Computed values

At the r2SCAN level, interstitial Al in Pt3Si (space group C2/m) shows a voltage for one added Al atom of -0.20 V, a volume that one added Al atom takes up of 26.1 Å³ and a change of the cell's net moment with one Al atom added of 0.00 μB.

At the r2SCAN level, W31Rh (space group Fm-3m) shows a shear modulus of 153 GPa and a Young's modulus of 396 GPa.